DFT results

Calculations on interstitial Fe in MgO (space group Fm-3m) (charge +2, 4 unpaired electrons) with DFT-HSE06 yield an interatomic distance r(Fe–Mg) to the 3rd through 4th closest Mg atoms of 2.39 Å and a Fe–Mg bond-stretching force constant k (3rd–4th closest Mg atoms) of 6.9 eV/Å².